Compound  Symmetry  System  Functional  Remark  Result
Ba₂Pd₃AgSb₄  P4̄m2  neutral Pd monovacancy (V_Pd) (4-fold site), 30-atom cell  optB88-vdW  -  N(E) within ~0.4 eV of EF 0.458 states/eV per atom
PdCuZn2  Fm-3m  neutral Pd-on-Zn antisite, 32-atom cell  MS1  -  N(E) within ~0.4 eV of EF 0.332 states/eV per atom
YFe₂BSi  I4mm  neutral Si-on-B antisite (Si_B), 25-atom cell  PBEsol  doubtful: it relaxed to a cell whose proportions differ from the given one's by over 8%  N(E) within ~0.4 eV of EF 0.827 states/eV per atom; spin polarization P close to the Fermi level -32.31 %; net spin magnetic moment per cell 6.694 μB; largest single-site spin moment (m_max) 1.090 μB
Sr₂IrPt₃Al₄  C222  Ag on the Pt site (Ag_Pt) (4-fold site), 1 in 9  PBEsol  -  N(E) within ~0.4 eV of EF 0.499 states/eV per atom
Co₂Pd₂Ni₃  R3m  -  PBEsol  -  N(E) within ~0.4 eV of EF 1.314 states/eV per atom; spin polarization P close to the Fermi level -61.07 %; largest single-site spin moment (m_max) 1.861 μB
Zr₃PdCu₂Al₃  P6̄2m  -  r2SCAN  -  N(E) within ~0.4 eV of EF 0.504 states/eV per atom
La2YPt4Ga3  C222  neutral Ga-on-Pt antisite (site 3 of 3), 30-atom cell  rev-vdW-DF2  -  N(E) within ~0.4 eV of EF 0.623 states/eV per atom
Ta₂Nb₂HfC₅  C2/m  -  PBEsol  -  N(E) within ~0.4 eV of EF 0.291 states/eV per atom
La₂CuZnSi₂  P6̄m2  -  optB88-vdW  -  N(E) within ~0.4 eV of EF 0.679 states/eV per atom
PtCuZn₃Sn₂  P6₃/mmc  Bi on the Sn site (Bi_Sn), 1 in 12  BEEF-vdW  -  N(E) within ~0.4 eV of EF 0.282 states/eV per atom
modified-fluorite ruthenium dioxide  -  Ir on the Ru site (Ir_Ru), 1 in 8  PBEsol  -  N(E) within ~0.4 eV of EF 0.479 states/eV per atom
FeCoNiB₃  Pm  -  PBEsol  -  N(E) within ~0.4 eV of EF 0.494 states/eV per atom; spin polarization P close to the Fermi level -3.80 %; largest single-site spin moment (m_max) 0.820 μB
Ta₂Nb₃VC₃  P3m1  Ti on the vanadium site (Ti_V), 1 in 4  HSE06  -  N(E) within ~0.4 eV of EF 0.240 states/eV per atom
pyrite-type palladium diselenide  -  Be on the Pd site (Be_Pd), 1 in 16  HSE06  -  N(E) within ~0.4 eV of EF 0.427 states/eV per atom
NbPt6Ga  P4/mmm  neutral Ga vacancy, 32-atom cell  MS-B86bl  -  N(E) within ~0.4 eV of EF 0.474 states/eV per atom
Ti₄Co  I4/m  Fe on the Co site (Fe_Co), 1 in 5  r2SCAN  -  N(E) within ~0.4 eV of EF 1.204 states/eV per atom
FeCo3B4  Pm  Cu substituting for Co (site 1 of 3), 1 in 12  PBEsol  -  N(E) within ~0.4 eV of EF 0.567 states/eV per atom; spin polarization P close to the Fermi level -15.57 %; net spin magnetic moment per cell 1.672 μB; largest single-site spin moment (m_max) 0.607 μB
NaInGe  F4̄3m  Hg on the Na site (Hg_Na), 1 in 8  r²SCAN+SOC  -  N(E) within ~0.4 eV of EF 0.148 states/eV per atom
Sr₄Bi₂Sb  I4̄2d  Si on the Sb site (Si_Sb), 1 in 4  PBEsol  -  N(E) within ~0.4 eV of EF 0.730 states/eV per atom
Ru₃Pt₄NiAl₄  Cm  -  r2SCAN  -  N(E) within ~0.4 eV of EF 0.686 states/eV per atom
Fe5Co  P4/mmm  neutral Fe-on-Co antisite, 24-atom cell  PBEsol  -  N(E) within ~0.4 eV of EF 0.862 states/eV per atom; spin polarization P close to the Fermi level 19.68 %; net spin magnetic moment per cell 53.12 μB; largest single-site spin moment (m_max) 2.441 μB
Nb6MoCr  I4/mmm  -  PBEsol  -  N(E) within ~0.4 eV of EF 1.130 states/eV per atom
MgPt₆Al  P4/mmm  neutral Al monovacancy (V_Al), 32-atom cell  PBEsol  -  N(E) within ~0.4 eV of EF 0.734 states/eV per atom
Sc₅HfN₆  C2/m  Mo on the Sc site (Mo_Sc) (site 1 of 3), 1 in 15  optPBE-vdW  -  N(E) within ~0.4 eV of EF 0.166 states/eV per atom